DFT results

formula & symmetry & system & method & perpendicular relaxation of the outermost oxygen atoms away from the slab's central plane [angstrom] \\
\hline
PbTi$_3$O$_7$ & P2$_1$/m, no. 11 & (001) slab, O termination above O and Ti & r2SCAN & -0.23 \\